Calculations on the (010) face of orthorhombic ordered Mg₀.₄Cd₀.₂Zn₀.₄Te [No. 44] (d_slab = 6.7 Å) with CHGNet 0.3.0 (machine-learned potential) yield a surface formation energy of 0.1 J m⁻².
With DFT-PBEsol, we obtain for the (100) face of orthorhombic ordered Ga₀.₅Al₀.₅ [No. 65] (d_slab = 18.2 Å) a surface formation energy of 0.8 J m⁻².
Calculations on the (112̄0) face of rhombohedral TeO₃ [No. 167] (d_slab = 10.1 Å) with DFT-PBE yield a surface formation energy of 1.0 J m⁻².
Calculations on the (101̄0) face of trigonal Mg₂CdZn₃O₆ [No. 157] (d_slab = 5.0 Å) with DFT-r2SCAN yield a surface formation energy of 1.3 J m⁻².
Calculations on the (110) face of orthorhombic Fe₃CoB₂ [No. 42] (d_slab = 7.0 Å) with DFT-r2SCAN (remark: doubtful: it includes the strain energy of another functional's geometry) yield a surface formation energy of 2.6 J m⁻².
With DFT-r2SCAN, we obtain for the (112̄0) face of rhombohedral BeGeAs₂ [No. 160] (d_slab = 7.6 Å) (remark: doubtful: it includes the strain energy of another functional's geometry) a surface formation energy of 0.8 J m⁻².
With DFT-r2SCAN, we obtain for the (101̄0) face of rhombohedral KBiS₂ [No. 166] (d_slab = 4.8 Å) a surface formation energy of 0.4 J m⁻².
With MACE-MPA-0 (machine-learned potential), we obtain for the (11-20) surface of Mg3ZnO4 [R-3m] (7.6 Å film) a surface formation energy of 1.9 J m⁻².
Calculations on the (010) face of orthorhombic TiSi [No. 65] (d_slab = 8.3 Å) with LDA (VWN) (remark: doubtful: it includes the strain energy of another functional's geometry) yield a surface formation energy of 1.5 J m⁻².
Calculations on the (101) face of tetragonal TlGaTe₂ [No. 140] (d_slab = 10.5 Å) with DFT-PBE (remark: doubtful: it includes the strain energy of another functional's geometry) yield a surface formation energy of 0.3 J m⁻².
With rigid-ion Morse (force field), we obtain for the (100) face of orthorhombic GeTiO₄ [No. 65] (d_slab = 6.5 Å) a surface formation energy of 1.7 J m⁻².
With DFT-PBEsol, we obtain for the (110) face of cubic FeCoMn₂ [No. 216] (d_slab = 4.0 Å) (remark: doubtful: it includes the strain energy of another functional's geometry) a surface formation energy of 2.7 J m⁻².
Calculations on the (101̄0) face of cinnabar-type HgSe [No. 152] (d_slab = 6.1 Å) with DFT-PBE (remark: doubtful: it includes the strain energy of another functional's geometry) yield a surface formation energy of 0.3 J m⁻².
Calculations on the (010) face of orthorhombic BaSrCuO₃ [No. 44] (d_slab = 8.1 Å) with SevenNet-l3i5 (machine-learned potential) yield a surface formation energy of 0.7 J m⁻².
With LAK, we obtain for the (100) face of tetragonal NaZnP [No. 129] (d_slab = 12.0 Å) (remark: doubtful: it includes the strain energy of another functional's geometry) a surface formation energy of 0.6 J m⁻².
Calculations on the (110) surface of Fe4Ni [I4/m] (4.4 Å film) with DFT-r2SCAN (remark: doubtful: it includes the strain energy of another functional's geometry) yield a surface formation energy of 2.7 J m⁻².
With DFT-PBE, we obtain for the (112̄0) face of trigonal In₂NP [No. 156] (d_slab = 9.7 Å) a surface formation energy of 0.3 J m⁻².
With PET-OMAD-S (machine-learned potential), we obtain for the (001) face of monoclinic HfSe₂ [No. 14] (d_slab = 13.2 Å) a surface formation energy of 0.7 J m⁻².
With DFT-PBEsol, we obtain for the (112̄0) face of rhombohedral ordered InP₀.₅Sb₀.₅ [No. 160] (d_slab = 6.6 Å) a surface formation energy of 0.5 J m⁻².
Calculations on the (010) surface of MgZn3O4 [Cm] (4.9 Å film) with PET-OMAD-S+D3(BJ) (machine-learned potential) yield a surface formation energy of 1.5 J m⁻².
With SevenNet-l3i5 (machine-learned potential), we obtain for the (100) surface of RhCuF8 [Imm2] (9.3 Å film) a surface formation energy of 0.5 J m⁻².
With PW91, we obtain for the (100) face of monoclinic Li₄NiPdAs₄ [No. 12] (d_slab = 18.9 Å) (remark: doubtful: it includes the strain energy of another functional's geometry) a surface formation energy of 0.3 J m⁻².
With DFT-PBEsol, we obtain for the (110) face of tetragonal TiWCr₂C₂ [No. 99] (d_slab = 4.3 Å) (remark: doubtful) a surface formation energy of 2.3 J m⁻².
With DFT-r2SCAN, we obtain for the (110) face of orthorhombic FeCoB [No. 69] (d_slab = 7.1 Å) (remark: doubtful: it includes the strain energy of another functional's geometry) a surface formation energy of 2.6 J m⁻².
With DFT-PBE, we obtain for the (112̄0) face of rhombohedral InGaNAs [No. 160] (d_slab = 3.7 Å) a surface formation energy of 0.0 J m⁻².
Calculations on the (110) face of tetragonal ordered Sc₀.₆In₀.₂Al₀.₂N [No. 107] (d_slab = 8.9 Å) with DFT-PBEsol yield a surface formation energy of 1.0 J m⁻².
Calculations on the (110) face of cubic MnPtAs [No. 216] (d_slab = 6.3 Å) with DFT-PBE (remark: doubtful: it includes the strain energy of another functional's geometry) yield a surface formation energy of 1.0 J m⁻².
Calculations on the (100) face of orthorhombic Ru₃Ir [No. 44] (d_slab = 6.7 Å) with DFT-PBEsol yield a surface formation energy of 3.8 J m⁻².
Calculations on the (111) face of cubic Cu₂O [No. 224] (d_slab = 9.8 Å) with DFT (LDA) (remark: doubtful: it includes the strain energy of another functional's geometry) yield a surface formation energy of 1.4 J m⁻².
With DFT-r2SCAN, we obtain for the (110) face of tetragonal RuRhAl₂ [No. 123] (d_slab = 8.4 Å) (remark: doubtful: it includes the strain energy of another functional's geometry) a surface formation energy of 2.4 J m⁻².
Calculations on the (100) surface of MnSnGe [P4/nmm] (8.6 Å film) with DFT-PBE (remark: not the ground state) yield a surface formation energy of 0.6 J m⁻².
Calculations on the (101̄0) face of trigonal ordered CuIn₀.₅Ga₀.₅O₂ [No. 164] (d_slab = 10.9 Å) with revPBE+D3(BJ) (remark: doubtful: it includes the strain energy of another functional's geometry) yield a surface formation energy of 1.1 J m⁻².